Relaxed structures from a DFT study of Co substituting for Ru at the coincidence interface of RuAl(110) with N-terminated TiN(111)

They can include metastable forms and reference structures, such as a clean host or a free molecule. Learned potentials proposed many of the starting structures, and made any amorphous part.

A slab (Al78CoN84Ru77Ti63, net moment 2.1 μB), relaxed in r2SCAN with the first 68 atoms held:
303
Lattice="-2.9827 8.4365 0 -17.8964 -4.2182 0 0 0 32.23" pbc="T T F"
Ti -1.321 0.802 12.336
Ti -6.276 -0.769 12.412
Ti -9.238 -0.168 12.442
Ti -15.205 1.019 12.412
Ti -4.257 1.421 12.355
Ti -18.213 1.636 12.414
Ti -8.235 4.855 12.425
Ti -11.225 5.445 12.398
Ti -3.301 6.458 12.401
Ti -11.24 -2.417 12.469
Ti -17.233 -1.185 12.519
Ti -12.188 0.432 12.473
Ti -7.21 2.055 12.483
Ti -10.185 2.658 12.524
Ti -13.209 3.204 12.53
Ti -16.2 3.789 12.487
Ti -5.223 4.242 12.515
Ti -19.212 4.401 12.464
Ti -6.272 7.06 12.455
Ti -14.247 -1.791 12.582
Ti -2.273 3.633 12.556
N -3.921 3.05 13.396
N -17.866 3.3 13.392
N -6.909 3.782 13.394
N -1.998 5.39 13.387
N -2.969 8.17 13.4
N -2.942 0.342 13.499
N -0.981 2.365 13.473
N -14.887 2.618 13.476
N -9.933 4.431 13.505
N -4.916 5.973 13.455
N -12.853 -2.908 13.636
N -15.898 -2.361 13.563
N -10.828 -0.698 13.597
N -16.986 0.495 13.564
N -5.899 0.877 13.577
N -8.864 1.602 13.601
N -11.845 2.06 13.577
N -12.892 4.904 13.593
N -7.933 -1.406 13.687
N -13.88 -0.031 13.684
N -7.905 6.545 13.69
Ru -12.301 -0.96 15.003
Ru -15.267 -0.964 15.062
Ru -9.402 -0.799 15.101
Ru -6.415 -0.804 15.058
Al -1.974 1.276 15.077
Ru -9.4 3.31 15.141
Ru -12.399 3.364 15.148
Al -10.833 5.459 15.139
Al -16.813 -3.007 15.232
Ru -18.279 -0.886 15.155
Al -13.861 1.266 15.199
Al -10.934 1.277 15.225
Ru -6.46 3.392 15.242
Ru -6.472 7.604 15.171
Al -13.825 -3.034 15.338
Al -16.813 1.253 15.299
Al -7.927 1.266 15.298
Al -4.974 1.277 15.258
Ru -18.278 3.332 15.291
Ru -3.528 3.348 15.3
Ru -15.349 3.351 15.258
Al -13.794 5.417 15.286
Al -1.943 5.439 15.27
Al -7.901 5.463 15.307
Al -4.966 5.511 15.307
Ru -3.383 7.598 15.253
Co -1.286 0.851 5.577
N -2.923 0.32 6.422
N -0.957 2.516 6.441
N -2.968 8.169 6.428
N -7.929 -1.294 6.538
N -16.867 0.51 6.534
N -5.932 0.915 6.517
N -8.922 1.513 6.548
N -3.94 3.123 6.518
N -17.866 3.334 6.528
N -6.938 3.722 6.519
N -9.918 4.327 6.539
N -1.951 5.339 6.508
N -4.94 5.939 6.518
N -7.922 6.544 6.512
N -12.891 -2.901 6.557
N -15.871 -2.294 6.551
N -10.908 -0.692 6.558
N -13.882 -0.088 6.557
N -11.898 2.116 6.563
N -14.881 2.721 6.559
N -12.899 4.929 6.556
Ti -4.589 -0.187 7.24
Ti -19.534 2.835 7.243
Ti -14.53 -3.415 7.316
Ti -9.58 -1.807 7.304
Ti -12.553 -1.201 7.321
Ti -15.529 -0.581 7.31
Ti -18.527 -0.007 7.271
Ti -7.592 0.402 7.296
Ti -10.57 1.004 7.324
Ti -13.548 1.612 7.319
Ti -2.661 2.051 7.34
Ti -16.542 2.214 7.291
Ti -5.617 2.615 7.28
Ti -8.594 3.214 7.296
Ti -11.569 3.818 7.31
Ti -14.549 4.419 7.319
Ti -3.605 4.829 7.281
Ti -6.614 5.417 7.277
Ti -9.581 6.03 7.279
Ti -4.618 7.577 7.349
Ti -17.466 -2.785 7.359
N -17.2 -1.182 8.817
N -6.269 -0.771 8.807
N -9.253 -0.169 8.838
N -1.298 0.831 8.806
N -15.207 1.013 8.843
N -4.271 1.431 8.78
N -18.187 1.626 8.813
N -7.255 2.036 8.82
N -10.239 2.634 8.846
N -2.279 3.645 8.781
N -16.204 3.843 8.833
N -5.275 4.244 8.796
N -19.199 4.448 8.797
N -8.255 4.845 8.805
N -11.239 5.444 8.832
N -3.283 6.456 8.777
N -6.265 7.059 8.781
N -11.237 -2.388 8.852
N -14.211 -1.79 8.853
N -12.23 0.419 8.856
N -13.217 3.234 8.852
Ti -2.966 0.283 9.903
Ti -16.841 0.486 9.941
Ti -5.955 0.896 9.934
Ti -0.975 2.503 9.941
Ti -3.959 3.106 9.945
Ti -17.841 3.293 9.937
Ti -9.91 4.327 9.944
Ti -1.947 5.313 9.927
Ti -4.973 5.915 9.943
Ti -7.961 6.533 9.938
Ti -2.93 8.12 9.902
Ti -12.878 -2.906 9.999
Ti -15.852 -2.311 9.988
Ti -7.936 -1.312 9.962
Ti -10.868 -0.715 9.986
Ti -13.838 -0.127 9.984
Ti -8.909 1.511 9.996
Ti -11.893 2.107 9.993
Ti -14.873 2.702 9.969
Ti -6.923 3.717 9.952
Ti -12.898 4.931 9.971
N -17.521 -2.855 11.136
N -2.617 1.972 11.126
N -19.528 2.785 11.119
N -3.614 4.774 11.134
N -6.597 5.403 11.149
N -4.627 7.585 11.116
N -9.574 -1.839 11.205
N -12.559 -1.253 11.248
N -15.541 -0.674 11.232
N -4.616 -0.254 11.159
N -18.526 -0.062 11.171
N -7.583 0.371 11.207
N -10.565 0.978 11.224
N -13.55 1.545 11.208
N -16.538 2.159 11.169
N -5.603 2.582 11.157
N -8.59 3.195 11.187
N -11.567 3.767 11.202
N -14.532 4.356 11.216
N -17.511 4.993 11.194
N -9.57 6.002 11.163
Ru -12.371 1.201 17.227
Ru -0.471 1.227 17.234
Ru -9.418 5.467 17.226
Ru -15.369 -2.996 17.289
Al -16.831 -0.889 17.313
Al -13.867 -0.894 17.31
Al -10.889 -0.876 17.326
Al -7.872 -0.868 17.343
Al -4.922 -0.861 17.341
Ru -18.329 1.231 17.277
Ru -15.321 1.2 17.251
Ru -9.407 1.204 17.276
Ru -6.417 1.233 17.29
Ru -3.412 1.264 17.251
Al -13.822 3.341 17.312
Al -10.876 3.336 17.272
Al -7.936 3.341 17.341
Al -1.892 3.351 17.34
Ru -3.436 5.449 17.285
Ru -15.324 5.47 17.299
Ru -12.341 5.483 17.252
Ru -6.435 5.462 17.318
Al -4.967 7.565 17.329
Al -19.858 3.336 17.379
Al -16.822 3.339 17.388
Al -4.943 3.354 17.42
Al -16.873 -2.991 19.398
Al -13.862 -2.992 19.405
Ru -18.329 -0.877 19.42
Ru -15.357 -0.882 19.409
Ru -12.374 -0.878 19.41
Ru -9.39 -0.877 19.422
Ru -6.406 -0.871 19.423
Al -16.838 1.235 19.398
Al -13.853 1.231 19.394
Al -10.889 1.229 19.396
Al -7.912 1.232 19.41
Al -4.906 1.243 19.399
Al -1.928 1.239 19.396
Ru -18.343 3.343 19.444
Ru -15.332 3.341 19.415
Ru -12.359 3.338 19.384
Ru -9.407 3.34 19.4
Ru -6.432 3.338 19.444
Ru -3.411 3.345 19.448
Al -13.838 5.449 19.406
Al -4.92 5.448 19.42
Al -10.878 5.454 19.401
Al -7.926 5.452 19.406
Al -1.934 5.455 19.417
Ru -6.411 7.568 19.432
Ru -3.446 7.565 19.431
Ru -15.354 -2.986 21.516
Al -16.851 -0.88 21.537
Al -13.861 -0.879 21.518
Al -10.879 -0.877 21.52
Al -7.904 -0.875 21.524
Al -4.923 -0.872 21.531
Ru -18.334 1.235 21.526
Ru -15.351 1.229 21.517
Ru -12.367 1.229 21.52
Ru -9.394 1.233 21.527
Ru -6.416 1.236 21.526
Ru -3.428 1.239 21.522
Al -19.843 3.344 21.538
Al -16.834 3.338 21.517
Al -13.85 3.336 21.508
Al -10.886 3.342 21.511
Al -7.918 3.347 21.526
Al -4.923 3.348 21.529
Al -1.92 3.344 21.545
Ru -15.344 5.45 21.52
Ru -12.371 5.449 21.527
Ru -9.399 5.454 21.529
Ru -6.416 5.455 21.527
Ru -3.427 5.452 21.534
Al -4.913 7.566 21.547
Ru -0.445 1.235 21.557
Al -16.825 -2.987 23.621
Al -13.852 -2.987 23.609
Ru -15.345 -0.884 23.61
Ru -12.365 -0.876 23.613
Ru -9.392 -0.876 23.619
Ru -6.419 -0.875 23.621
Al -16.83 1.234 23.63
Al -13.859 1.229 23.62
Al -10.879 1.233 23.632
Al -7.905 1.234 23.639
Al -4.929 1.236 23.617
Al -1.955 1.237 23.629
Ru -18.329 3.345 23.61
Ru -15.342 3.34 23.612
Ru -12.371 3.339 23.611
Ru -9.399 3.345 23.616
Ru -6.422 3.344 23.622
Ru -3.433 3.341 23.618
Al -13.861 5.451 23.637
Al -10.889 5.451 23.636
Al -7.907 5.455 23.629
Al -4.934 5.451 23.637
Al -1.931 5.451 23.639
Ru -6.418 7.571 23.619
Ru -18.334 -0.889 23.689
Ru -3.427 7.574 23.69
Ru -15.312 -2.989 25.695
Al -13.845 -0.856 25.694
Al -10.889 -0.881 25.705
Al -7.898 -0.87 25.708
Al -4.939 -0.897 25.701
Al -16.76 -0.836 25.694
Ru -18.315 1.191 25.726
Ru -12.368 1.241 25.722
Ru -9.396 1.227 25.733
Ru -6.397 1.239 25.728
Ru -3.471 1.238 25.703
Ru -15.32 1.253 25.729
Al -19.749 3.289 25.693
Al -16.836 3.31 25.696
Al -10.886 3.342 25.704
Al -7.916 3.324 25.708
Al -13.852 3.362 25.702
Al -4.927 3.377 25.703
Al -2.01 3.396 25.696
Ru -15.37 5.446 25.724
Ru -9.402 5.443 25.727
Ru -6.443 5.433 25.736
Ru -12.374 5.459 25.733
Ru -3.444 5.496 25.728
Al -5.001 7.521 25.698
